scalar-relativistic LDA predicts that an isolated pair of neutral Rh and Te atoms (lowest electronic state found, head-on collision, by centre-of-mass energy) (remark: not checked against measurements) has a r_min at 1000 eV of 0.713 Å and a r_min at 3000 eV of 0.515 Å. scalar-relativistic LDA predicts that the beryllium–palladium neutral-atom pair in isolation (lowest-energy state found, zero impact parameter, as a function of c.m. collision energy) (remark: not checked against measurements) has a r_min at 1 eV of 1.363 Å, a r_min at 3 eV of 1.296 Å, a r_min at 10 eV of 1.157 Å, a r_min at 30 eV of 0.979 Å, a r_min at 100 eV of 0.757 Å and a r_min at 300 eV of 0.547 Å. scalar-relativistic MP2 gives the manganese–strontium neutral-atom pair in isolation (lowest-energy state found, zero impact parameter, as a function of c.m. collision energy) (remark: not checked against measurements; far from CCSD(T), as second order isn't enough) a r_min at 30 eV of 1.272 Å. scalar-relativistic LDA predicts that the cadmium–xenon neutral-atom pair in isolation (lowest-energy state found, zero impact parameter, as a function of c.m. collision energy) (remark: not checked against measurements) has a r_min at 1 eV of 2.572 Å, a r_min at 3 eV of 2.243 Å, a r_min at 10 eV of 1.881 Å, a r_min at 30 eV of 1.567 Å, a r_min at 100 eV of 1.251 Å and a r_min at 300 eV of 0.996 Å. scalar-relativistic ωB97M-V gives the sulfur–lutetium neutral-atom pair in isolation (lowest-energy state found, zero impact parameter, as a function of c.m. collision energy) (remark: not checked against measurements) a r_min at 1000 eV of 0.574 Å and a r_min at 3000 eV of 0.4048 Å. scalar-relativistic Hartree-Fock predicts that the iron–strontium neutral-atom pair in isolation (lowest-energy state found, zero impact parameter, as a function of c.m. collision energy) (remark: not checked against measurements) has a r_min at 3000 eV of 0.4035 Å. scalar-relativistic LDA gives an isolated pair of neutral Br and Pb atoms (lowest electronic state found, head-on collision, by centre-of-mass energy) (remark: not checked against measurements; lacks spin-orbit coupling, which matters here) a r_min at 1 eV of 1.933 Å, a r_min at 3 eV of 1.865 Å, a r_min at 10 eV of 1.708 Å, a r_min at 30 eV of 1.490 Å and a r_min at 100 eV of 1.209 Å. scalar-relativistic Hartree-Fock predicts that the oxygen–selenium neutral-atom pair in isolation (lowest-energy state found, zero impact parameter, as a function of c.m. collision energy) (remark: not checked against measurements) has a r_min at 1000 eV of 0.4098 Å and a r_min at 3000 eV of 0.2639 Å.